Crystal; Symmetry; Case; Method; Remark; Energy of formation [eV]
Fe3Al; Fm-3m; neutral Al vacancy, 32-atom cell, Al-rich; MACE-MPA-0 (machine-learned potential); -; 2.8
2H-WSe2; P63/mmc; neutral W vacancy, 24-atom cell, Se-rich; rev-vdW-DF2; -; 3.0
Pt4GeSi3; Pm; neutral H interstitial, 32-atom cell, from the pure elements; DFT-r2SCAN; -; 1.4
W3MoO12; P4; neutral W vacancy (site 3 of 3), 32-atom cell, from the pure elements; DFT-PBEsol; -; 17.0
Na2HgSn; F-43m; neutral Hg vacancy, 32-atom cell, from the pure elements; revPBE+D3(BJ); doubtful: it includes the strain energy of another functional's geometry; 1.2
hexagonal Laves phase zirconium dialuminide; -; point defect v_{Al}^0 (site 2 of 2), 36-atom cell, Al-rich; optB88-vdW; doubtful: it includes the strain energy of another functional's geometry; 1.9
Ge1 Pb2; I-4m2; point defect v_{Ge}^0, 30-atom cell, Pb-rich; DFT-PBE; -; 0.7
Mo1 Nb1 Re1 S6; -; point defect v_{S}^0 (next to 2 Mo and 1 Nb) in a sheet, 27-atom cell, from the pure elements; r2SCAN+D3(BJ); -; 3.1
hcp iridium; P63/mmc; point defect Ir_{i}^0, 36-atom cell, from the pure elements; DFT-PBE; -; 9.3
AlSb (aluminum antimonide); -; point defect Sb_{Al}^0, 32-atom cell, Sb-rich; DFT-PBE; -; 1.3
GaBAs2; R3m; neutral Ga-on-As antisite (next to 1 B), 28-atom cell, from the pure elements; PBE+D3(BJ); doubtful: it includes the strain energy of another functional's geometry; 1.4
ordered Ge0.8Si0.2; C2/m; point defect Si_{i}^0, 30-atom cell, Si-rich; DFT-r2SCAN; doubtful: it includes the strain energy of another functional's geometry; 3.7